Calculated properties

At the level of a mean-field microkinetic model on RPBE//rev-vdW-DF2 (worse than guessing on published processes), thermal ALD of Ru on Ru(10-15) from Ru(chd)(CO)3, then HCOOH (doses: 10 Pa for 2 s then 100 Pa for 10 s, with 5 s purges, chd: 1,3-cyclohexadiene) (remark: this model missed its lab check; every site acts as a step edge in the model; the precursor already loosens a ligand as it lands; the model has no sink for the precursor's carbon, so any that stays limits growth; no growth of Ru; that may be false, as this functional puts deposition too far uphill) shows a net Ru GPC at 100 °C of 0.087 atoms/nm².